Computed values

Q: What does HISS give for a neutral Al vacancy in AlBa2Te4 [#11] (28-atom supercell) (remark: doubtful)?
A: The DOS within ~0.4 eV of EF is 0.487 states/eV per atom.

Task: estimate the PBEsol result for Tl at the Al position in Al4Ag8Y [#12] (1 out of 8).
Answer: length of lattice vector a 10.69 angstrom, length of lattice vector b 9.224 angstrom, c-axis lattice parameter 5.353 angstrom, average of the 10 shortest interatomic distances from the doping site 2.825 angstrom and lattice volume change on a per-atom basis 2.372 %

Task: estimate the HSE06 result for the (110) surface of Rb2AgRhCl6 [Fm-3m] (14.0 Å film).
Answer: electron affinity χ 5.24 eV

Q: What does PBEsol+DMFT give for H4CoO2Br2 [#12]?
A: The largest persistent d-electron local moment in the paramagnet is 2.856 μ_B and the maximum short-time (τ = 0) d-shell moment is 2.882 μ_B.